Computed values

We ran rev-vdW-DF2 on indium gallium aluminum telluride (InGa₃Al₂Te₆) [Cm, No. 8] and found that its excess enthalpy over a mechanical mixture of C2/m Ga₂AlTe₃ and C2/m In₂AlTe₃ is 0.229 meV per atom.